{"formula": "tantalum ditelluride (TaTe2)", "sg": "Pa-3", "xc": "PET-OMAD-S (machine-learned potential)", "remark": "doubtful: it includes the strain energy of another functional's geometry", "formation enthalpy [eV/atom]": 0.08}
{"formula": "As2 Ga3 Sb1", "sg": "I-4m2", "xc": "DFT-PBE", "formation enthalpy [eV/atom]": -0.26}
{"formula": "Ca1 O6 Pb1 Ru2", "sg": "Imm2", "xc": "DFT-PBE", "formation enthalpy [eV/atom]": -1.39}
{"formula": "Cd3 Mn1", "sg": "P4/mmm", "xc": "PET-OMat-S (machine-learned potential)", "remark": "doubtful: it relaxed to a cell whose proportions differ from the given one's by over 8%", "formation enthalpy [eV/atom]": 0.16}
{"formula": "Hf1 S4 Ti1", "sg": "P2_1/m", "xc": "DFT-PBEsol", "formation enthalpy [eV/atom]": -1.41}
{"formula": "Co3 Ru1 Si8", "sg": "Cmmm", "xc": "DFT-PBE", "remark": "doubtful: it includes the strain energy of another functional's geometry", "formation enthalpy [eV/atom]": -0.38}
{"formula": "Ge1 O4 Te1", "sg": "Cmmm", "xc": "SevenNet-l3i5 (machine-learned potential)", "formation enthalpy [eV/atom]": -1.13}
{"formula": "S1 Se1 Te2 Zn4", "sg": "C2", "case": "C2 ordering", "xc": "DFT-PBEsol", "formation enthalpy [eV/atom]": -0.53}
{"formula": "Cd1 O2 Pb1", "sg": "P4mm", "xc": "DFT (LDA)", "formation enthalpy [eV/atom]": -1.12}
{"formula": "Co1 Ru1", "sg": "Pm", "xc": "AM05", "remark": "doubtful: it includes the strain energy of another functional's geometry", "formation enthalpy [eV/atom]": 0.17}
{"formula": "As1 Cr1 Lu1 S1", "sg": "P4/nmm", "xc": "DFT-PBE", "remark": "doubtful: it includes the strain energy of another functional's geometry", "formation enthalpy [eV/atom]": -0.87}
{"formula": "Bi1 Br1 Hg2", "sg": "R-3m", "xc": "PBE+D3(BJ)", "formation enthalpy [eV/atom]": -0.15}
{"formula": "Ge1 O4 Si1", "sg": "F-43m", "xc": "AM05", "formation enthalpy [eV/atom]": -1.90}
{"formula": "Ga3AlO6", "sg": "Cm", "xc": "r2SCAN+D3(BJ)", "remark": "doubtful: it includes the strain energy of another functional's geometry", "formation enthalpy [eV/atom]": -2.37}
{"formula": "Al1 Ga2 O6 Sc1", "sg": "R3", "xc": "DFT-PBE", "formation enthalpy [eV/atom]": -2.51}
{"formula": "Br1 Ga2 P1", "sg": "P-6m2", "xc": "DFT (LDA)", "remark": "doubtful: it includes the strain energy of another functional's geometry", "formation enthalpy [eV/atom]": -0.19}
{"formula": "CoCu", "sg": "Pm-3m", "xc": "SevenNet-0 (machine-learned potential)", "formation enthalpy [eV/atom]": 0.23}
{"formula": "Mo1 S2 Te2 W1", "case": "free-standing 2D crystal", "xc": "r2SCAN+rVV10", "remark": "doubtful: it includes the strain energy of another functional's geometry", "formation enthalpy [eV/atom]": -0.45}
{"formula": "Ga1 Nb3", "sg": "Pm-3m", "xc": "DFT (LDA)", "remark": "doubtful: it includes the strain energy of another functional's geometry", "formation enthalpy [eV/atom]": -0.15}
{"formula": "tantalum nitride (TaN)", "sg": "P6_3/mmc", "xc": "MACE-MPA-0 (machine-learned potential)", "formation enthalpy [eV/atom]": -1.11, "expt.": "TaN (hexagonal): formation enthalpy = -1.308 eV/atom"}
{"formula": "Ag2 Cu1 I1 S3 Te1", "sg": "Cm", "xc": "PBE+D3", "formation enthalpy [eV/atom]": -0.19}
{"formula": "Br1 N1 Ni2", "sg": "P3m1", "xc": "DFT-PBEsol", "remark": "doubtful: it includes the strain energy of another functional's geometry", "formation enthalpy [eV/atom]": 0.20}
{"formula": "S2 Se1 Sn4 Te1", "sg": "C2/m", "xc": "DFT (r2SCAN)", "formation enthalpy [eV/atom]": -0.35}
{"formula": "K1 O6 Sc1 Ti2", "sg": "Amm2", "xc": "SevenNet-0 (machine-learned potential)", "formation enthalpy [eV/atom]": -2.93}
{"formula": "As1 In2 P1", "sg": "Ima2", "xc": "PBE+D3", "remark": "doubtful: it includes the strain energy of another functional's geometry", "formation enthalpy [eV/atom]": -0.22}
{"formula": "As2 Cl2 Pt1 Zr1", "sg": "P2/m", "xc": "optB88-vdW", "remark": "doubtful: it includes the strain energy of another functional's geometry", "formation enthalpy [eV/atom]": -0.57}
{"formula": "Al2 In3 Sb5", "sg": "Imm2", "xc": "DFT (LDA)", "remark": "doubtful: it includes the strain energy of another functional's geometry", "formation enthalpy [eV/atom]": -0.10}
{"formula": "Fe1 Mg3 Ni8 O16", "sg": "R3m", "xc": "PBE+U", "formation enthalpy [eV/atom]": -1.51}
{"formula": "Al2 Gd5 Ni2", "sg": "Pbam", "xc": "PBE+U", "formation enthalpy [eV/atom]": -0.36}
{"formula": "As4 Ge3", "sg": "P6_3/m", "xc": "DFT-PBE", "remark": "doubtful", "formation enthalpy [eV/atom]": 0.19}
{"formula": "Al2 Ga1 N6 Sc3", "sg": "C2/m", "xc": "DFT (LDA)", "remark": "doubtful: it includes the strain energy of another functional's geometry", "formation enthalpy [eV/atom]": -1.66}
{"formula": "YGe2", "sg": "P6/mmm", "xc": "DFT-PBEsol", "formation enthalpy [eV/atom]": -0.57}